- 5.8 HBr nm⁻² on initially bare hexagonal La2O3(0001), 1.20 nm² cell: r²SCAN+rVV10 (remark: a rebuilt layer, which a real surface needn't reach; from a provisional projection) initial mean ICOHP of intact O–La backbonds, surface O later bonded to 1 added H -2.35 eV, back-bond strength as mean ICOHP after modification, intact O–La bonds of surface O bonded to 1 added H -1.83 eV